First-principles data

TlLi2CuO2 (I4mm) by AM05 -> energy of formation -1.16 eV/atom
I2O5 (iodine(V) oxide) (P2_1/c) by DFT-r2SCAN -> computed smallest direct gap 3.279 eV
Hf2ZrTiO8 (P2), +1.6% uniaxial strain parallel to [001] by GW (G0W0 from PBE) -> computed smallest direct gap 4.797 eV
BiGaO3 (I4/mcm), pressurized to 9 GPa by LAK -> computed band gap 2.01 eV